Simulation summary

crystal  symmetry  case  theory  result
ZnTiO3  Cmc21  -  PBEsol  shear modulus (Hill average) 63.57 GPa; Young's modulus (Hill average) 168.4 GPa; energy relative to the R-3 structure 58.62 meV/atom; Poisson's ratio (Hill average) 0.325; longitudinal speed of sound in a polycrystal 6.921 km/s
MoVTe4  P-6m2  ε_[1-100] = -1.5%, uniaxial  r2SCAN+rVV10  lattice constant a 3.536 Å; lattice constant c 14.10 Å; density 7.078 g/cm³; mean distance to the nearest neighbour 2.700 Å; shortest distance from Te to its first shell of neighbours 2.686 Å; longest distance from Te to its first shell of neighbours 2.727 Å
Na2In2Se3Te  C2  -  PBEsol  transverse speed of sound in a polycrystal 1.221 km/s; elastic Debye temperature 129.7 K
Ti2H  C2/m  -  r2SCAN  volume 11.9 Å³/atom
Ca3Pt4Zn  I4/mmm  -  PET-OMAD-S (machine-learned potential)  volume 18.1 Å³/atom
Ag2Zn  Fmmm  -  r2SCAN  density of states within about 0.2 eV of the Fermi level 0.265 states/eV per atom; mean Fermi velocity 11.82 10⁵ m/s
LaCoGa5  P4/mmm  -  PET-OMat-S (machine-learned potential)  bulk modulus 75 GPa
Al3PSb2  Imm2  under biaxial strain of +1.5% in the (001) plane  WC  computed smallest direct gap 0.870 eV